Computed values

PBEsol+DMFT run on RuCoYGe2 (space group I-4m2, #119), As atom occupying a Ge lattice site, 25% As-doped finished: largest lasting moment of a d shell in the paramagnet = 0.098 μB, largest instantaneous moment of a d shell = 1.449 μB
PBEsol+DMFT run on Co5B2Si (space group Fmmm, #69) finished: largest lasting moment of a d shell in the paramagnet = 0.393 μB, largest instantaneous moment of a d shell = 1.460 μB
PBEsol+DMFT run on Mo4Nb4O19N (space group I4mm, #107) finished: largest lasting moment of a d shell in the paramagnet = 0.241 μB, largest instantaneous moment of a d shell = 1.574 μB
PBEsol+DMFT run on half-Heusler NiMgSb (space group F-43m, #216) finished: largest lasting moment of a d shell in the paramagnet = 0.058 μB, largest instantaneous moment of a d shell = 0.903 μB
PBEsol+DMFT run on chalcopyrite magnesium silicon arsenide (space group I-42d, #122), Pd atom occupying a Mg lattice site, 1 of 16 replaced finished: largest lasting moment of a d shell in the paramagnet = 0.022 μB, largest instantaneous moment of a d shell = 0.671 μB
PBEsol+DMFT run on hexagonal tricobalt nitride finished: largest lasting moment of a d shell in the paramagnet = 0.502 μB, largest instantaneous moment of a d shell = 1.555 μB
PBEsol+DMFT run on FeRbS2O8 (space group P-3, #147), neutral S self-interstitial, 36-atom supercell (remark: not the ground state) finished: largest lasting moment of a d shell in the paramagnet = 4.734 μB, largest instantaneous moment of a d shell = 4.759 μB
PBEsol+DMFT run on HfNiP2 (space group P4/nmm, #129) finished: largest lasting moment of a d shell in the paramagnet = 0.037 μB, largest instantaneous moment of a d shell = 0.953 μB
PBEsol+DMFT run on Ni3Co10Ir (space group P3m1, #156) finished: largest lasting moment of a d shell in the paramagnet = 1.022 μB, largest instantaneous moment of a d shell = 1.694 μB
PBEsol+DMFT run on NiPt9Sc2 (space group P4/mmm, #123) finished: largest lasting moment of a d shell in the paramagnet = 0.447 μB, largest instantaneous moment of a d shell = 1.044 μB
PBEsol+DMFT run on NbCuSe2 (space group P63mc), (11-20) surface, 3.5 Å film finished: largest lasting moment of a d shell in the paramagnet = 0.675 μB, largest instantaneous moment of a d shell = 1.787 μB, mass enhancement of the quasiparticles = 1.644
PBEsol+DMFT run on MoV2O6(001) slab (space group P42/mnm, #136), 4.1 Å slab finished: largest lasting moment of a d shell in the paramagnet = 0.767 μB, largest instantaneous moment of a d shell = 1.715 μB